Calculated properties

freestanding (111)-oriented HfO2 thin film 5 cation layers thick, cut from the ferroelectric orthorhombic Pca2_1 phase, polar axis c, at +1.5% biaxial strain, bare
functional: r2SCAN+rVV10
remark: not checked against measurements
mean cation Bader charge in cation layer 1 (counted from the polarization's positive face): 2.63 e
mean cation Bader charge in cation layer 2 (counted from the polarization's positive face): 2.67 e
mean cation Bader charge in cation layer 3 (counted from the polarization's positive face): 2.67 e
mean cation Bader charge in cation layer 4 (counted from the polarization's positive face): 2.67 e
mean cation Bader charge in cation layer 5 (counted from the polarization's positive face): 2.64 e

vacuum-separated ZrO2 (010) slab containing 6 cation layers and constructed from the monoclinic structure (space group P21/c), at +1.5% biaxial strain, bare
functional: r2SCAN+rVV10
remark: not checked against measurements
mean cation Bader charge in cation layer 1 (counted from the surface, mean of both faces): 2.63 e
mean cation Bader charge in cation layer 2 (counted from the surface, mean of both faces): 2.66 e
mean cation Bader charge in cation layer 3 (counted from the surface, mean of both faces): 2.67 e

T-phase (P42/nmc) Hf0.5Zr0.5O2 (112) film with 8 layers of metal ions and vacuum on both sides, indexed on a 3.6 × 3.6 × 5.2 Å cell, Hf and Zr in alternate planes, with 2 × (O replaced by 2 F) on each face per 37 Å² cell
functional: r2SCAN+rVV10
remark: not checked against measurements
mean cation Bader charge in cation layer 1 (counted from the surface, mean of both faces): 2.72 e
mean cation Bader charge in cation layer 2 (counted from the surface, mean of both faces): 2.69 e
mean cation Bader charge in cation layer 3 (counted from the surface, mean of both faces): 2.67 e
mean cation Bader charge in cation layer 4 (counted from the surface, mean of both faces): 2.67 e